Relaxed structures from a DFT study of an adlayer of BH on Rh(100)

They can include metastable forms and reference structures, such as a clean host or a free molecule. Learned potentials proposed many of the starting structures, and made any amorphous part.

A slab (B16H16Rh80), relaxed in rev-vdW-DF2 with the first 48 atoms held:
112
Lattice="10.7803 0 0 0 10.7803 0 0 0 25" pbc="T T F"
Rh 0 0 6
Rh 2.695 0 6
Rh 5.39 0 6
Rh 8.085 0 6
Rh 0 2.695 6
Rh 2.695 2.695 6
Rh 5.39 2.695 6
Rh 8.085 2.695 6
Rh 0 5.39 6
Rh 2.695 5.39 6
Rh 5.39 5.39 6
Rh 8.085 5.39 6
Rh 0 8.085 6
Rh 2.695 8.085 6
Rh 5.39 8.085 6
Rh 8.085 8.085 6
Rh 1.347 1.347 7.906
Rh 4.043 1.347 7.906
Rh 6.738 1.347 7.906
Rh 9.433 1.347 7.906
Rh 1.347 4.043 7.906
Rh 4.043 4.043 7.906
Rh 6.738 4.043 7.906
Rh 9.433 4.043 7.906
Rh 1.347 6.738 7.906
Rh 4.043 6.738 7.906
Rh 6.738 6.738 7.906
Rh 9.433 6.738 7.906
Rh 1.347 9.433 7.906
Rh 4.043 9.433 7.906
Rh 6.738 9.433 7.906
Rh 9.433 9.433 7.906
Rh 0 0 9.811
Rh 2.695 0 9.811
Rh 5.39 0 9.811
Rh 8.085 0 9.811
Rh 0 2.695 9.811
Rh 2.695 2.695 9.811
Rh 5.39 2.695 9.811
Rh 8.085 2.695 9.811
Rh 0 5.39 9.811
Rh 2.695 5.39 9.811
Rh 5.39 5.39 9.811
Rh 8.085 5.39 9.811
Rh 0 8.085 9.811
Rh 2.695 8.085 9.811
Rh 5.39 8.085 9.811
Rh 8.085 8.085 9.811
Rh 1.353 1.347 11.692
Rh 4.04 1.348 11.697
Rh 6.733 1.346 11.693
Rh 9.441 1.341 11.708
Rh 1.346 4.043 11.695
Rh 4.041 4.043 11.695
Rh 6.736 4.043 11.693
Rh 9.43 4.043 11.69
Rh 1.353 6.738 11.692
Rh 4.04 6.737 11.697
Rh 6.733 6.739 11.693
Rh 9.441 6.745 11.708
Rh 1.337 9.433 11.703
Rh 4.038 9.433 11.691
Rh 6.735 9.433 11.69
Rh 9.425 9.433 11.69
Rh 2.668 0.016 13.71
Rh 5.399 0.015 13.716
Rh 8.067 0.003 13.719
Rh 10.748 0.025 13.672
Rh 2.693 2.696 13.715
Rh 5.388 2.699 13.71
Rh 8.08 2.699 13.709
Rh 10.777 2.704 13.715
Rh 2.693 5.389 13.715
Rh 5.388 5.387 13.71
Rh 8.08 5.387 13.709
Rh 10.777 5.381 13.715
Rh 2.668 8.069 13.71
Rh 5.399 8.071 13.716
Rh 8.067 8.083 13.719
Rh 10.748 8.06 13.672
B 4.067 9.433 14.667
B 1.337 1.315 14.835
B 9.42 1.355 14.838
B 1.344 4.043 14.85
B 9.42 6.73 14.838
B 1.337 6.77 14.835
B 9.475 9.433 14.771
B 4.044 1.36 14.856
B 6.734 1.361 14.862
B 4.042 4.043 14.854
B 6.734 4.043 14.854
B 9.425 4.043 14.853
B 4.044 6.725 14.856
B 6.734 6.725 14.862
B 6.742 9.433 14.865
B 2.549 9.433 15.397
H 1.278 1.323 16.037
H 9.43 1.34 16.04
H 9.43 6.745 16.04
H 1.277 6.762 16.037
H 3.82 9.433 15.96
H 9.566 9.433 15.976
H 4.049 1.353 16.058
H 6.739 1.363 16.063
H 1.345 4.043 16.052
H 4.043 4.043 16.055
H 6.734 4.043 16.055
H 9.428 4.043 16.054
H 4.049 6.732 16.058
H 6.739 6.723 16.063
H 6.756 9.433 16.067
H 1.86 9.433 16.366

A slab (B16H16Rh80), relaxed in rev-vdW-DF2 with the first 48 atoms held:
112
Lattice="10.7803 0 0 0 10.7803 0 0 0 25" pbc="T T F"
Rh 0 0 6
Rh 2.695 0 6
Rh 5.39 0 6
Rh 8.085 0 6
Rh 0 2.695 6
Rh 2.695 2.695 6
Rh 5.39 2.695 6
Rh 8.085 2.695 6
Rh 0 5.39 6
Rh 2.695 5.39 6
Rh 5.39 5.39 6
Rh 8.085 5.39 6
Rh 0 8.085 6
Rh 2.695 8.085 6
Rh 5.39 8.085 6
Rh 8.085 8.085 6
Rh 1.347 1.347 7.906
Rh 4.043 1.347 7.906
Rh 6.738 1.347 7.906
Rh 9.433 1.347 7.906
Rh 1.347 4.043 7.906
Rh 4.043 4.043 7.906
Rh 6.738 4.043 7.906
Rh 9.433 4.043 7.906
Rh 1.347 6.738 7.906
Rh 4.043 6.738 7.906
Rh 6.738 6.738 7.906
Rh 9.433 6.738 7.906
Rh 1.347 9.433 7.906
Rh 4.043 9.433 7.906
Rh 6.738 9.433 7.906
Rh 9.433 9.433 7.906
Rh 0 0 9.811
Rh 2.695 0 9.811
Rh 5.39 0 9.811
Rh 8.085 0 9.811
Rh 0 2.695 9.811
Rh 2.695 2.695 9.811
Rh 5.39 2.695 9.811
Rh 8.085 2.695 9.811
Rh 0 5.39 9.811
Rh 2.695 5.39 9.811
Rh 5.39 5.39 9.811
Rh 8.085 5.39 9.811
Rh 0 8.085 9.811
Rh 2.695 8.085 9.811
Rh 5.39 8.085 9.811
Rh 8.085 8.085 9.811
Rh 1.349 1.337 11.706
Rh 6.734 1.348 11.69
Rh 4.04 1.355 11.694
Rh 9.435 1.36 11.695
Rh 1.351 4.043 11.694
Rh 4.04 4.043 11.691
Rh 6.732 4.043 11.691
Rh 9.431 4.043 11.696
Rh 1.349 6.748 11.706
Rh 4.04 6.731 11.694
Rh 6.734 6.737 11.69
Rh 9.435 6.725 11.695
Rh 1.357 9.433 11.7
Rh 4.039 9.433 11.7
Rh 6.728 9.433 11.686
Rh 9.434 9.433 11.712
Rh 2.688 0.022 13.734
Rh 5.397 0.021 13.716
Rh 0.032 0.105 13.696
Rh 8.023 0.053 13.716
Rh 2.696 2.701 13.715
Rh 5.385 2.703 13.71
Rh 8.077 2.708 13.713
Rh 10.779 2.72 13.72
Rh 2.696 5.384 13.715
Rh 5.385 5.383 13.71
Rh 8.077 5.378 13.713
Rh 10.779 5.365 13.72
Rh 0.032 7.98 13.695
Rh 8.023 8.032 13.716
Rh 2.688 8.063 13.732
Rh 5.397 8.065 13.717
B 9.448 9.433 14.139
B 4.096 9.434 14.678
B 1.374 1.367 14.892
B 4.05 1.371 14.87
B 6.706 1.395 14.89
B 9.423 1.42 14.853
B 1.352 4.043 14.869
B 4.04 4.043 14.867
B 6.731 4.043 14.866
B 9.428 4.043 14.879
B 1.374 6.719 14.891
B 4.049 6.715 14.87
B 6.706 6.69 14.891
B 9.423 6.666 14.853
B 6.695 9.433 14.865
H 10.61 9.435 14.915
B 2.597 9.431 15.417
H 3.856 9.434 15.976
H 9.415 1.343 16.052
H 1.339 1.377 16.093
H 4.061 1.362 16.072
H 6.718 1.385 16.091
H 1.351 4.043 16.07
H 4.043 4.043 16.068
H 6.732 4.043 16.067
H 9.422 4.043 16.079
H 1.338 6.709 16.092
H 4.06 6.724 16.072
H 6.718 6.7 16.091
H 9.416 6.742 16.052
H 6.75 9.433 16.066
H 1.898 9.427 16.379

A slab (B16H16Rh80), relaxed in rev-vdW-DF2 with the first 48 atoms held:
112
Lattice="10.7803 0 0 0 10.7803 0 0 0 25" pbc="T T F"
Rh 0 0 6
Rh 2.695 0 6
Rh 5.39 0 6
Rh 8.085 0 6
Rh 0 2.695 6
Rh 2.695 2.695 6
Rh 5.39 2.695 6
Rh 8.085 2.695 6
Rh 0 5.39 6
Rh 2.695 5.39 6
Rh 5.39 5.39 6
Rh 8.085 5.39 6
Rh 0 8.085 6
Rh 2.695 8.085 6
Rh 5.39 8.085 6
Rh 8.085 8.085 6
Rh 1.347 1.347 7.906
Rh 4.043 1.347 7.906
Rh 6.738 1.347 7.906
Rh 9.433 1.347 7.906
Rh 1.347 4.043 7.906
Rh 4.043 4.043 7.906
Rh 6.738 4.043 7.906
Rh 9.433 4.043 7.906
Rh 1.347 6.738 7.906
Rh 4.043 6.738 7.906
Rh 6.738 6.738 7.906
Rh 9.433 6.738 7.906
Rh 1.347 9.433 7.906
Rh 4.043 9.433 7.906
Rh 6.738 9.433 7.906
Rh 9.433 9.433 7.906
Rh 0 0 9.811
Rh 2.695 0 9.811
Rh 5.39 0 9.811
Rh 8.085 0 9.811
Rh 0 2.695 9.811
Rh 2.695 2.695 9.811
Rh 5.39 2.695 9.811
Rh 8.085 2.695 9.811
Rh 0 5.39 9.811
Rh 2.695 5.39 9.811
Rh 5.39 5.39 9.811
Rh 8.085 5.39 9.811
Rh 0 8.085 9.811
Rh 2.695 8.085 9.811
Rh 5.39 8.085 9.811
Rh 8.085 8.085 9.811
Rh 4.052 1.347 11.7
Rh 6.737 1.347 11.708
Rh 9.426 1.345 11.684
Rh 1.343 1.351 11.705
Rh 1.352 4.043 11.686
Rh 4.041 4.043 11.693
Rh 6.742 4.043 11.71
Rh 9.448 4.043 11.703
Rh 1.343 6.735 11.705
Rh 4.051 6.738 11.699
Rh 6.737 6.738 11.708
Rh 9.426 6.74 11.684
Rh 1.349 9.433 11.684
Rh 4.041 9.433 11.693
Rh 6.738 9.433 11.696
Rh 9.438 9.433 11.686
Rh 8.149 2.602 13.691
Rh 0.033 2.668 13.669
Rh 2.672 2.663 13.712
Rh 0.032 5.417 13.669
Rh 2.672 5.422 13.712
Rh 8.149 5.483 13.69
Rh 0.005 8.099 13.711
Rh 2.693 8.097 13.709
Rh 5.385 8.1 13.723
Rh 8.088 8.111 13.714
Rh 0.005 10.766 13.711
Rh 2.693 10.768 13.709
Rh 5.385 10.765 13.722
Rh 8.088 10.754 13.714
Rh 5.375 2.634 13.791
Rh 5.374 5.45 13.791
B 6.826 4.043 14.321
B 3.921 4.043 14.641
B 9.473 1.338 14.842
B 1.276 4.043 14.799
B 9.473 6.747 14.841
B 6.76 1.243 14.879
B 1.343 1.323 14.861
B 3.997 1.275 14.901
H 8.08 4.043 14.936
B 1.342 6.763 14.861
B 3.997 6.81 14.902
B 6.759 6.841 14.879
B 1.348 9.433 14.868
B 4.037 9.433 14.878
B 6.74 9.432 14.882
B 9.444 9.433 14.871
B 5.382 4.042 15.513
H 9.492 1.402 16.044
H 1.195 4.043 16.003
H 4.131 4.043 15.967
H 9.491 6.684 16.043
H 1.33 1.343 16.062
H 3.983 1.294 16.102
H 6.794 1.308 16.077
H 1.329 6.742 16.062
H 3.982 6.791 16.103
H 6.793 6.774 16.077
H 1.347 9.433 16.07
H 4.034 9.433 16.078
H 6.74 9.432 16.083
H 9.44 9.432 16.072
H 5.947 4.043 16.571

A slab (B19H19Rh80), relaxed in rev-vdW-DF2 with the first 48 atoms held:
118
Lattice="10.7803 0 0 0 10.7803 0 0 0 25" pbc="T T F"
Rh 0 0 6
Rh 2.695 0 6
Rh 5.39 0 6
Rh 8.085 0 6
Rh 0 2.695 6
Rh 2.695 2.695 6
Rh 5.39 2.695 6
Rh 8.085 2.695 6
Rh 0 5.39 6
Rh 2.695 5.39 6
Rh 5.39 5.39 6
Rh 8.085 5.39 6
Rh 0 8.085 6
Rh 2.695 8.085 6
Rh 5.39 8.085 6
Rh 8.085 8.085 6
Rh 1.347 1.347 7.906
Rh 4.043 1.347 7.906
Rh 6.738 1.347 7.906
Rh 9.433 1.347 7.906
Rh 1.347 4.043 7.906
Rh 4.043 4.043 7.906
Rh 6.738 4.043 7.906
Rh 9.433 4.043 7.906
Rh 1.347 6.738 7.906
Rh 4.043 6.738 7.906
Rh 6.738 6.738 7.906
Rh 9.433 6.738 7.906
Rh 1.347 9.433 7.906
Rh 4.043 9.433 7.906
Rh 6.738 9.433 7.906
Rh 9.433 9.433 7.906
Rh 0 0 9.811
Rh 2.695 0 9.811
Rh 5.39 0 9.811
Rh 8.085 0 9.811
Rh 0 2.695 9.811
Rh 2.695 2.695 9.811
Rh 5.39 2.695 9.811
Rh 8.085 2.695 9.811
Rh 0 5.39 9.811
Rh 2.695 5.39 9.811
Rh 5.39 5.39 9.811
Rh 8.085 5.39 9.811
Rh 0 8.085 9.811
Rh 2.695 8.085 9.811
Rh 5.39 8.085 9.811
Rh 8.085 8.085 9.811
Rh 6.725 1.336 11.697
Rh 9.426 1.338 11.689
Rh 1.343 1.366 11.679
Rh 4.053 1.354 11.675
Rh 4.034 4.041 11.693
Rh 6.754 4.032 11.679
Rh 9.443 4.046 11.705
Rh 1.341 4.066 11.724
Rh 1.369 6.729 11.72
Rh 6.742 6.746 11.691
Rh 9.438 6.734 11.699
Rh 4.031 6.75 11.708
Rh 1.348 9.432 11.677
Rh 4.051 9.424 11.697
Rh 6.734 9.422 11.709
Rh 9.42 9.439 11.68
Rh 2.7 0.051 13.611
Rh 5.445 5.376 13.614
Rh 10.765 8.142 13.649
Rh 10.772 0.007 13.743
Rh 2.693 2.675 13.736
Rh 5.397 2.687 13.748
Rh 8.069 2.669 13.688
Rh 10.759 2.651 13.692
Rh 8.08 10.773 13.725
Rh 5.395 0.007 13.759
Rh 8.066 5.368 13.753
Rh 5.412 8.08 13.806
Rh 8.082 8.091 13.752
Rh 10.738 5.32 13.867
Rh 2.667 5.362 13.878
Rh 2.691 8.073 13.883
B 4.102 4.049 14.71
B 4.159 6.634 14.728
B 1.204 6.76 14.726
B 9.431 6.778 14.699
B 1.382 9.528 14.699
B 4.018 9.516 14.721
B 1.337 1.345 14.86
B 4.045 1.344 14.88
B 6.757 1.346 14.897
B 9.411 1.343 14.881
B 1.295 3.831 14.915
B 9.34 3.9 14.896
B 6.746 4.018 14.869
B 6.754 6.72 14.896
B 6.772 9.452 14.923
B 9.405 9.454 14.884
B 3.473 5.357 15.868
B 10.693 6.126 15.868
B 2.697 8.893 15.867
H 9.663 6.941 16.045
H 1.364 1.296 16.063
H 3.999 1.304 16.084
H 9.419 1.346 16.082
H 6.766 1.358 16.099
H 1.297 3.771 16.11
H 9.301 3.851 16.092
H 6.709 4.046 16.072
H 4.253 4.3 16.063
H 4.312 6.381 16.055
H 6.72 6.669 16.1
H 0.957 6.928 16.053
H 9.441 9.417 16.088
H 6.785 9.457 16.126
H 1.636 9.678 16.052
H 3.732 9.696 16.065
H 2.741 5.408 16.812
H 10.702 5.413 16.822
H 2.703 8.144 16.805

A slab (B19H19Rh80), relaxed in rev-vdW-DF2 with the first 48 atoms held:
118
Lattice="10.7803 0 0 0 10.7803 0 0 0 25" pbc="T T F"
Rh 0 0 6
Rh 2.695 0 6
Rh 5.39 0 6
Rh 8.085 0 6
Rh 0 2.695 6
Rh 2.695 2.695 6
Rh 5.39 2.695 6
Rh 8.085 2.695 6
Rh 0 5.39 6
Rh 2.695 5.39 6
Rh 5.39 5.39 6
Rh 8.085 5.39 6
Rh 0 8.085 6
Rh 2.695 8.085 6
Rh 5.39 8.085 6
Rh 8.085 8.085 6
Rh 1.347 1.347 7.906
Rh 4.043 1.347 7.906
Rh 6.738 1.347 7.906
Rh 9.433 1.347 7.906
Rh 1.347 4.043 7.906
Rh 4.043 4.043 7.906
Rh 6.738 4.043 7.906
Rh 9.433 4.043 7.906
Rh 1.347 6.738 7.906
Rh 4.043 6.738 7.906
Rh 6.738 6.738 7.906
Rh 9.433 6.738 7.906
Rh 1.347 9.433 7.906
Rh 4.043 9.433 7.906
Rh 6.738 9.433 7.906
Rh 9.433 9.433 7.906
Rh 0 0 9.811
Rh 2.695 0 9.811
Rh 5.39 0 9.811
Rh 8.085 0 9.811
Rh 0 2.695 9.811
Rh 2.695 2.695 9.811
Rh 5.39 2.695 9.811
Rh 8.085 2.695 9.811
Rh 0 5.39 9.811
Rh 2.695 5.39 9.811
Rh 5.39 5.39 9.811
Rh 8.085 5.39 9.811
Rh 0 8.085 9.811
Rh 2.695 8.085 9.811
Rh 5.39 8.085 9.811
Rh 8.085 8.085 9.811
Rh 6.737 1.335 11.698
Rh 9.427 1.349 11.701
Rh 1.345 1.355 11.666
Rh 4.064 1.355 11.675
Rh 4.03 4.04 11.68
Rh 6.752 4.031 11.69
Rh 1.331 4.053 11.707
Rh 9.431 4.059 11.721
Rh 1.357 6.739 11.704
Rh 6.739 6.747 11.702
Rh 9.425 6.726 11.713
Rh 4.025 6.753 11.697
Rh 1.352 9.437 11.67
Rh 4.058 9.421 11.7
Rh 6.742 9.425 11.71
Rh 9.42 9.432 11.691
Rh 2.707 0.056 13.603
Rh 5.346 5.378 13.605
Rh 0.006 8.139 13.647
Rh 0.001 0.007 13.734
Rh 0.011 2.652 13.691
Rh 2.707 2.684 13.687
Rh 5.389 2.69 13.748
Rh 8.082 2.659 13.742
Rh 8.085 10.77 13.734
Rh 5.399 0.008 13.762
Rh 2.702 5.358 13.758
Rh 5.402 8.084 13.798
Rh 8.097 8.096 13.803
Rh 10.779 5.321 13.865
Rh 8.097 5.367 13.866
Rh 2.707 8.066 13.87
B 6.678 4.056 14.715
B 1.296 6.718 14.708
B 6.675 6.691 14.722
B 9.519 6.815 14.727
B 1.391 9.525 14.682
B 4.014 9.512 14.725
B 1.357 1.357 14.848
B 6.746 1.33 14.912
B 9.433 1.327 14.888
B 4.037 1.36 14.868
B 9.469 3.824 14.915
B 1.421 3.911 14.893
B 4.035 4.012 14.866
B 4.116 6.627 14.888
B 6.761 9.468 14.934
B 9.429 9.464 14.896
B 7.305 5.383 15.864
B -0.001 6.121 15.867
B 2.683 8.9 15.859
H 1.63 9.696 16.028
H 1.39 1.317 16.051
H 3.982 1.333 16.072
H 6.751 1.333 16.114
H 9.452 1.317 16.089
H 9.458 3.757 16.109
H 1.455 3.867 16.091
H 4.069 4.036 16.07
H 6.519 4.327 16.062
H 6.492 6.417 16.054
H 4.174 6.567 16.088
H 1.064 6.88 16.051
H 9.771 6.974 16.054
H 9.475 9.44 16.1
H 6.77 9.482 16.137
H 3.722 9.695 16.066
H 8.051 5.415 16.797
H 10.749 5.405 16.818
H 2.661 8.159 16.797

A slab (B19H19Rh80), relaxed in rev-vdW-DF2 with the first 48 atoms held:
118
Lattice="10.7803 0 0 0 10.7803 0 0 0 25" pbc="T T F"
Rh 0 0 6
Rh 2.695 0 6
Rh 5.39 0 6
Rh 8.085 0 6
Rh 0 2.695 6
Rh 2.695 2.695 6
Rh 5.39 2.695 6
Rh 8.085 2.695 6
Rh 0 5.39 6
Rh 2.695 5.39 6
Rh 5.39 5.39 6
Rh 8.085 5.39 6
Rh 0 8.085 6
Rh 2.695 8.085 6
Rh 5.39 8.085 6
Rh 8.085 8.085 6
Rh 1.347 1.347 7.906
Rh 4.043 1.347 7.906
Rh 6.738 1.347 7.906
Rh 9.433 1.347 7.906
Rh 1.347 4.043 7.906
Rh 4.043 4.043 7.906
Rh 6.738 4.043 7.906
Rh 9.433 4.043 7.906
Rh 1.347 6.738 7.906
Rh 4.043 6.738 7.906
Rh 6.738 6.738 7.906
Rh 9.433 6.738 7.906
Rh 1.347 9.433 7.906
Rh 4.043 9.433 7.906
Rh 6.738 9.433 7.906
Rh 9.433 9.433 7.906
Rh 0 0 9.811
Rh 2.695 0 9.811
Rh 5.39 0 9.811
Rh 8.085 0 9.811
Rh 0 2.695 9.811
Rh 2.695 2.695 9.811
Rh 5.39 2.695 9.811
Rh 8.085 2.695 9.811
Rh 0 5.39 9.811
Rh 2.695 5.39 9.811
Rh 5.39 5.39 9.811
Rh 8.085 5.39 9.811
Rh 0 8.085 9.811
Rh 2.695 8.085 9.811
Rh 5.39 8.085 9.811
Rh 8.085 8.085 9.811
Rh 1.352 1.344 11.708
Rh 6.76 1.346 11.656
Rh 9.438 1.347 11.703
Rh 4.021 1.353 11.668
Rh 1.351 4.034 11.69
Rh 9.427 4.032 11.673
Rh 4.025 4.063 11.703
Rh 6.741 4.054 11.687
Rh 1.365 6.748 11.704
Rh 4.054 6.728 11.74
Rh 6.713 6.742 11.724
Rh 9.411 6.748 11.691
Rh 1.347 9.434 11.697
Rh 4.03 9.414 11.699
Rh 6.751 9.423 11.686
Rh 9.447 9.432 11.699
Rh 5.398 0.053 13.595
Rh 5.398 2.648 13.593
Rh 10.724 5.387 13.612
Rh 8.105 0.012 13.737
Rh 8.092 2.687 13.738
Rh 10.767 2.68 13.743
Rh 8.101 5.389 13.731
Rh 8.119 8.097 13.74
Rh 0.007 10.776 13.734
Rh 2.693 0.003 13.757
Rh 2.694 2.671 13.788
Rh 0.003 8.086 13.764
Rh 2.682 8.101 13.783
Rh 2.696 5.377 13.858
Rh 5.403 5.413 13.88
Rh 5.415 8.092 13.857
B 4.136 3.928 14.726
B 6.725 3.975 14.696
B 1.252 4.052 14.7
B 1.28 6.691 14.725
B 4.091 9.513 14.713
B 6.733 9.523 14.696
B 6.748 1.348 14.832
B 1.331 1.319 14.919
B 4.055 1.332 14.851
B 9.441 1.338 14.907
B 9.435 4.036 14.871
B 6.909 6.743 14.915
B 9.442 6.736 14.873
B 3.996 6.815 14.926
B 9.454 9.447 14.909
B 1.324 9.459 14.923
B 5.429 4.582 15.866
B 1.888 5.327 15.857
B 5.434 8.921 15.853
H 6.671 1.348 16.036
H 4.4 3.748 16.047
H 6.486 3.793 16.036
H 1.056 4.308 16.03
H 4.366 9.698 16.043
H 6.479 9.727 16.025
H 1.331 1.317 16.122
H 4.146 1.325 16.054
H 9.43 1.343 16.109
H 9.476 4.079 16.075
H 1.13 6.404 16.069
H 6.992 6.742 16.108
H 9.481 6.694 16.076
H 3.929 6.857 16.115
H 9.447 9.441 16.111
H 1.322 9.462 16.125
H 2.622 5.255 16.797
H 5.41 5.29 16.824
H 5.461 8.208 16.807

A slab (B19H19Rh80), relaxed in rev-vdW-DF2 with the first 48 atoms held:
118
Lattice="10.7803 0 0 0 10.7803 0 0 0 25" pbc="T T F"
Rh 0 0 6
Rh 2.695 0 6
Rh 5.39 0 6
Rh 8.085 0 6
Rh 0 2.695 6
Rh 2.695 2.695 6
Rh 5.39 2.695 6
Rh 8.085 2.695 6
Rh 0 5.39 6
Rh 2.695 5.39 6
Rh 5.39 5.39 6
Rh 8.085 5.39 6
Rh 0 8.085 6
Rh 2.695 8.085 6
Rh 5.39 8.085 6
Rh 8.085 8.085 6
Rh 1.347 1.347 7.906
Rh 4.043 1.347 7.906
Rh 6.738 1.347 7.906
Rh 9.433 1.347 7.906
Rh 1.347 4.043 7.906
Rh 4.043 4.043 7.906
Rh 6.738 4.043 7.906
Rh 9.433 4.043 7.906
Rh 1.347 6.738 7.906
Rh 4.043 6.738 7.906
Rh 6.738 6.738 7.906
Rh 9.433 6.738 7.906
Rh 1.347 9.433 7.906
Rh 4.043 9.433 7.906
Rh 6.738 9.433 7.906
Rh 9.433 9.433 7.906
Rh 0 0 9.811
Rh 2.695 0 9.811
Rh 5.39 0 9.811
Rh 8.085 0 9.811
Rh 0 2.695 9.811
Rh 2.695 2.695 9.811
Rh 5.39 2.695 9.811
Rh 8.085 2.695 9.811
Rh 0 5.39 9.811
Rh 2.695 5.39 9.811
Rh 5.39 5.39 9.811
Rh 8.085 5.39 9.811
Rh 0 8.085 9.811
Rh 2.695 8.085 9.811
Rh 5.39 8.085 9.811
Rh 8.085 8.085 9.811
Rh 1.341 1.341 11.69
Rh 4.036 1.335 11.677
Rh 6.741 1.345 11.671
Rh 9.427 1.36 11.685
Rh 1.357 4.05 11.698
Rh 9.43 4.039 11.713
Rh 4.02 4.059 11.684
Rh 6.739 4.056 11.696
Rh 1.341 6.737 11.692
Rh 4.062 6.734 11.705
Rh 6.752 6.746 11.723
Rh 9.419 6.738 11.724
Rh 1.343 9.434 11.674
Rh 4.059 9.439 11.688
Rh 6.734 9.42 11.704
Rh 9.436 9.424 11.702
Rh 5.339 2.687 13.587
Rh 2.699 8.136 13.617
Rh 8.093 0.045 13.652
Rh 0.018 2.677 13.689
Rh 2.692 2.664 13.708
Rh 0.012 5.374 13.717
Rh 0.013 10.771 13.72
Rh 2.696 10.774 13.715
Rh 5.387 0.002 13.78
Rh 5.386 5.373 13.762
Rh 8.098 5.38 13.777
Rh 0.016 8.078 13.784
Rh 5.386 8.081 13.806
Rh 8.127 2.696 13.861
Rh 2.696 5.346 13.863
Rh 8.091 8.047 13.889
B 6.668 1.405 14.692
B 6.685 3.998 14.702
B 1.393 6.784 14.709
B 3.993 6.791 14.722
B 6.781 9.483 14.745
B 9.413 9.489 14.717
B 1.361 1.34 14.873
B 4.011 1.341 14.864
B 9.551 1.307 14.88
B 1.299 3.919 14.889
B 4.084 3.924 14.871
B 9.544 4.081 14.901
B 6.693 6.635 14.947
B 9.504 6.628 14.93
B 1.372 9.447 14.875
B 4.006 9.443 14.891
B 7.296 2.695 15.853
B 2.691 6.16 15.864
B 8.115 8.868 15.878
H 6.486 1.65 16.027
H 6.495 3.739 16.035
H 1.642 6.958 16.047
H 9.559 1.24 16.08
H 1.362 1.339 16.075
H 4.045 1.381 16.067
H 1.263 3.878 16.086
H 4.16 3.855 16.069
H 9.587 4.101 16.099
H 6.661 6.597 16.147
H 9.551 6.59 16.128
H 3.73 6.97 16.054
H 1.412 9.418 16.079
H 3.949 9.411 16.094
H 7.053 9.655 16.074
H 9.162 9.673 16.055
H 8.013 2.688 16.804
H 2.695 5.43 16.805
H 8.125 8.151 16.83

A slab (B25H25Rh80), relaxed in rev-vdW-DF2 with the first 48 atoms held:
130
Lattice="10.7803 0 0 0 10.7803 0 0 0 25" pbc="T T F"
Rh 0 0 6
Rh 2.695 0 6
Rh 5.39 0 6
Rh 8.085 0 6
Rh 0 2.695 6
Rh 2.695 2.695 6
Rh 5.39 2.695 6
Rh 8.085 2.695 6
Rh 0 5.39 6
Rh 2.695 5.39 6
Rh 5.39 5.39 6
Rh 8.085 5.39 6
Rh 0 8.085 6
Rh 2.695 8.085 6
Rh 5.39 8.085 6
Rh 8.085 8.085 6
Rh 1.347 1.347 7.906
Rh 4.043 1.347 7.906
Rh 6.738 1.347 7.906
Rh 9.433 1.347 7.906
Rh 1.347 4.043 7.906
Rh 4.043 4.043 7.906
Rh 6.738 4.043 7.906
Rh 9.433 4.043 7.906
Rh 1.347 6.738 7.906
Rh 4.043 6.738 7.906
Rh 6.738 6.738 7.906
Rh 9.433 6.738 7.906
Rh 1.347 9.433 7.906
Rh 4.043 9.433 7.906
Rh 6.738 9.433 7.906
Rh 9.433 9.433 7.906
Rh 0 0 9.811
Rh 2.695 0 9.811
Rh 5.39 0 9.811
Rh 8.085 0 9.811
Rh 0 2.695 9.811
Rh 2.695 2.695 9.811
Rh 5.39 2.695 9.811
Rh 8.085 2.695 9.811
Rh 0 5.39 9.811
Rh 2.695 5.39 9.811
Rh 5.39 5.39 9.811
Rh 8.085 5.39 9.811
Rh 0 8.085 9.811
Rh 2.695 8.085 9.811
Rh 5.39 8.085 9.811
Rh 8.085 8.085 9.811
Rh 1.333 1.327 11.64
Rh 1.323 4.068 11.636
Rh 4.085 1.325 11.678
Rh 9.412 1.327 11.696
Rh 6.748 4.017 11.713
Rh 4.051 4.053 11.658
Rh 9.41 4.063 11.705
Rh 1.362 6.737 11.661
Rh 6.721 6.74 11.711
Rh 9.401 6.727 11.7
Rh 4.026 6.768 11.695
Rh 6.748 9.44 11.745
Rh 9.418 9.445 11.692
Rh 1.367 9.45 11.668
Rh 6.747 1.33 11.763
Rh 4.094 9.42 11.75
Rh 2.642 2.694 13.538
Rh 0.044 2.689 13.59
Rh 0.069 8.1 13.586
Rh 2.713 0.044 13.654
Rh 2.647 5.356 13.705
Rh 5.32 5.369 13.652
Rh 10.771 5.354 13.816
Rh 8.084 8.066 13.79
Rh 0.063 0.04 13.864
Rh 5.346 2.678 13.864
Rh 8.076 2.68 13.895
Rh 8.024 5.429 13.931
Rh 2.689 8.022 13.898
Rh 5.336 8.007 13.88
Rh 8.12 10.751 13.962
Rh 5.388 10.73 14.104
B 3.92 4.038 14.649
B 9.54 9.266 14.62
B 3.873 1.432 14.735
B 9.48 3.992 14.678
B 6.655 4.086 14.711
B 1.292 6.697 14.719
B 9.536 6.819 14.669
B 1.415 9.478 14.698
B 1.429 1.421 14.836
B 6.729 1.374 14.841
B 9.593 1.49 14.823
B 1.409 3.928 14.813
B 3.914 9.43 14.807
B 4.014 6.516 14.915
B 6.678 6.826 15.137
B 6.833 9.695 15.366
B 9.508 10.595 15.655
B 4.474 2.785 15.848
B 10.755 6.098 15.839
B 8.919 2.793 15.902
B 5.905 8.237 15.898
B 7.546 8.173 15.882
B 2.606 8.796 15.915
H 9.678 9.3 15.915
H 1.448 1.469 16.045
H 3.7 3.834 15.994
H 9.681 3.834 16.022
H 1.432 3.862 16.017
B 7.226 5.267 15.964
H 9.761 6.94 16.017
H 3.654 1.764 16.056
H 9.856 1.938 16.106
H 6.506 4.183 16.051
H 4.006 6.422 16.114
H 1.043 6.833 16.062
H 1.573 9.611 16.055
H 3.611 9.609 16.14
B 6.051 0.332 16.163
H 6.789 1.419 16.178
H 6.262 6.019 16.279
H 6.985 10.367 16.597
H 9.456 0.075 16.829
H 5.183 2.816 16.813
H 10.693 5.375 16.79
H 8.215 2.77 16.871
H 8.004 5.217 16.876
H 2.567 8.066 16.861
H 8.257 8.115 16.854
H 5.233 8.272 16.893
H 5.246 0.445 17.04
